{"compound": "BaO6PbRuSr", "space_group": "#216", "method": "HSE12s", "remark": "not the ground state", "magnetic moment per atom [μB/atom]": 0.32}
{"compound": "scandium aluminum chloride ScAlCl6", "system": "2D sheet, both in-plane lattice constants changed by +0.75%", "method": "HSE06", "electron affinity χ [eV]": 3.66}
{"compound": "RuCu3Al6", "space_group": "P3m1", "system": "+1.2% shear strain between [1-100] and [0001]", "method": "r2SCAN", "computed energy band gap [eV]": 0.00}
{"compound": "intermetallic PdZn", "space_group": "#59", "method": "PBEsol+SOC", "computed energy band gap [eV]": 0.00}
{"compound": "C16H22O8", "space_group": "#2", "method": "r²SCAN+D3(BJ)", "remark": "without LO-TO splitting", "highest Γ-point phonon frequency [1/cm]": 3165}
{"compound": "B2O9S2", "space_group": "#5", "method": "PET-OMat-S+D3(BJ) (machine-learned potential)", "mean atomic volume [Å3/atom]": 10.9}
{"compound": "zirconium niobium nitride Zr4NbN4", "space_group": "#87", "system": "in the Ti4NbN4 lattice", "method": "LDA", "N(E) within ~0.2 eV of EF [states/eV per atom]": 0.349}
{"compound": "Cu2MgSnS3Se", "space_group": "Cc", "system": "on the lattice of Cu2CdSnS3Se", "method": "HSE06", "computed energy band gap [eV]": 0.00}
{"compound": "intermetallic AuRh7", "space_group": "#225", "system": "uniaxial strain ∥ [110]: -1.2%", "method": "r2SCAN", "N(E) within ~0.2 eV of EF [states/eV per atom]": 1.582, "total energy per atom referenced to zero strain [meV atom⁻¹]": 2.217, "uniaxial stress σ (positive in tension) [GPa]": -4.377}
{"compound": "AgAsCu2Se4", "space_group": "#111", "method": "PBEsol", "B0 [GPa]": 44}
{"compound": "intermetallic RhAu4", "space_group": "#71", "method": "PBEsol", "mean atomic volume [Å3/atom]": 16.3}
{"compound": "PtN2O2", "space_group": "R-3m", "method": "TASK", "remark": "doubtful", "reciprocal of the direction-averaged inverse hole effective mass [m₀]": 3.488}